| crystal | symmetry | system | functional | remark | smallest-magnitude principal value of the ⁶⁹Ga hyperfine tensor [MHz] | middle principal value of A(⁶⁹Ga) by magnitude [MHz] | largest-magnitude principal value of the ⁶⁹Ga hyperfine tensor [MHz] |
|---|---|---|---|---|---|---|---|
| wurtzite GaN | P6_3mc, #186 | Ti interstitial defect, charge +3, spin 1/2, about Cs symmetry, nucleus: Ga with 4 N at 1.91 to 2.01 Å, 2.81 Å from the atom with the most spin | HSE06 | the isotropic part lacks core polarization | 33.5 | 33.9 | 37.4 |